First-principles data

Calculations on gaseous Ir(NH3) (name: ammineiridium) with B2GP-PLYP-D3(BJ)//ωB97X-D3(BJ) (remark: not checked against measurements) yield an anion vertical detachment energy (the anion is in loosely held pieces) of 1.76 eV.

Calculations on gaseous PtF (name: platinum monofluoride) with ωB97M-V//ωB97X-D3(BJ) (remark: not checked against measurements; unsure, as CCSD(T) disagrees; includes a large, rough spin-orbit shift) yield an anion vertical detachment energy of 1.99 eV.

With B2GP-PLYP-D3(BJ)//ωB97X-D3(BJ), we obtain for gaseous CF3I (name: trifluoroiodomethane) (remark: not checked against measurements; spin-contaminated) an anion vertical detachment energy of 2.99 eV.

With ωB97M-V//ωB97X-D3(BJ), we obtain for gaseous C2F5COF (name: pentafluoropropionyl fluoride) (remark: not checked against measurements) an anion vertical detachment energy of 1.86 eV.